Simulation summary

With DFT-PBEsol, we obtain for Ba₃SrSi₈ (Cmmm) (+1.6% biaxial strain in the (001) plane) a density of states within about 0.4 eV of the Fermi level of 0.503 states/eV per atom, an energy relative to the unstrained cell of 3.188 meV/atom and a mean in-plane stress, positive in tension of 1.172 GPa.

Calculations on WHfS₄ (P3̄m1) with PBE+D3(BJ) yield a density of states within about 0.4 eV of the Fermi level of 0.128 states/eV per atom.

Calculations on HfW3O8 (Immm) (on the lattice of HfTi3O8) with DFT-PBE yield a density of states within about 0.4 eV of the Fermi level of 0.367 states/eV per atom.

Calculations on Ir2PtCuAl8 (C222) (+1.2% uniaxial strain along [001]) with DFT-PBEsol (remark: doubtful: the average over energy may be far from the value at the Fermi level itself, and can even change the other way) yield a density of states within about 0.4 eV of the Fermi level of 0.426 states/eV per atom.

Calculations on VNb₂TaO₈ (P2/m) (-1.5% biaxial strain in the (100) plane) with DFT (r2SCAN) yield a density of states within about 0.4 eV of the Fermi level of 0.348 states/eV per atom, a spin polarisation near the Fermi level of 34.26 % and a largest spin moment on one atom of 1.979 μB.

With DFT-PBE, we obtain for TaSn₄S₉Se (P3m1) a density of states within about 0.4 eV of the Fermi level of 0.154 states/eV per atom.

With rSCAN, we obtain for Ru (Fm3̄m) a density of states within about 0.4 eV of the Fermi level of 1.073 states/eV per atom.

With vdW-DF2, we obtain for CoNi₃Si₈ (Pmmm) (+1.5% biaxial strain in the (001) plane, other dimensions held) (remark: doubtful) a density of states within about 0.4 eV of the Fermi level of 0.212 states/eV per atom.